Computed values

formula	case	theory	remark	result
a regular Al-O bond near the interface of SiO2 on the polar faces of Al0.25Ga0.75N	0.1 Å into the amorphous SiO2 from interface 1, the metal face, (0001), of Al0.25Ga0.75N against SiO2, total charge 0, reaction: Al-O + H2O → Al-OH + H-O	HISS + transition-state theory with a kT/h prefactor	one path at one site in one model; may include a change elsewhere in the stack; not checked against measurements	common logarithm of the forward rate coefficient in s⁻¹, with zero-point correction, at 125 °C -17.5; common logarithm of the forward rate coefficient in s⁻¹, with zero-point correction, at 400 °C -4.9
intact Si–O bond near the interface between HfO2 and Si(001)	0.4 Å into the Si from interface 1, the upper (001) face of Si against HfO2, total charge 0, reaction: among the atoms of Si-O + HF, a step that breaks Si-O, Hf-O, O-Hf, O-H, Hf-F, Hf-O, O-Hf, Hf-O and Hf-F and forms Si-F, O-H, O-Hf, O-Hf, Hf-O, Hf-O and O-Hf	r2SCAN + transition-state theory with a kT/h prefactor	one path at one site in one model; a more direct path may be much lower; may include a change elsewhere in the stack; not checked against measurements	common logarithm of the forward rate coefficient in s⁻¹, with zero-point correction, at 125 °C -18.8; common logarithm of the forward rate coefficient in s⁻¹, with zero-point correction, at 400 °C -5.6; log10(k_reverse [s⁻¹]) at 125 °C, incl. ZPE 10.4; log10(k_reverse [s⁻¹]) at 400 °C, incl. ZPE 11.7
•C(C)_3 defect near the interface of SiO2 on diamond(111)	0.7 Å into the diamond from interface 1, total charge 0, reaction: C• + H2 → C-H + H	HSE06 + transition-state theory with a kT/h prefactor	one path at one site in one model; not checked against measurements	common logarithm of the forward rate coefficient in s⁻¹, with zero-point correction, at 125 °C 6.7; common logarithm of the forward rate coefficient in s⁻¹, with zero-point correction, at 400 °C 9.5; log10(k_reverse [s⁻¹]) at 125 °C, incl. ZPE 6.6; log10(k_reverse [s⁻¹]) at 400 °C, incl. ZPE 9.4
threefold-coordinated Ge atom with one dangling bond and three Ge neighbours, near the interface between GeO2 and Ge(001)	0.9 Å into the Ge from interface 1, total charge +1, reaction: Ge-H → bare Ge + H in a nearby bond	r2SCAN + transition-state theory with a kT/h prefactor	one path at one site in one model; a carrier stays in the bands, so the reacting atoms have another charge; not checked against measurements	common logarithm of the forward rate coefficient in s⁻¹, with zero-point correction, at 125 °C -10.8; common logarithm of the forward rate coefficient in s⁻¹, with zero-point correction, at 400 °C -0.9; log10(k_reverse [s⁻¹]) at 125 °C, incl. ZPE 4.2; log10(k_reverse [s⁻¹]) at 400 °C, incl. ZPE 8.0